Simulation summary

When VRb₂CsCl₆ [P2₁/m] is calculated with r2SCAN+U+rVV10, the mean Bader charge (Cs) is 0.88 e, the mean Bader charge (Rb) is 0.88 e, the mean Bader charge (V) is 1.80 e and the mean Bader charge (Cl) is -0.74 e. When AlPt₃Ti₂ [Cmmm] is calculated with DFT (r2SCAN), the mean Bader charge (Ti) is 1.44 e, the mean Bader charge (Pt) is -1.63 e and the mean Bader charge (Al) is 2.01 e. When Zn₂AuPd [P4/mmm] is calculated with DFT (r2SCAN), the mean Bader charge (Pd) is -0.41 e, the mean Bader charge (Au) is -0.67 e and the mean Bader charge (Zn) is 0.54 e. We ran DFT (r2SCAN) on Ni₂MnCr [I4/mmm] and found that its mean Bader charge (Cr) is 0.65 e, its mean Bader charge (Mn) is 0.43 e and its mean Bader charge (Ni) is -0.54 e.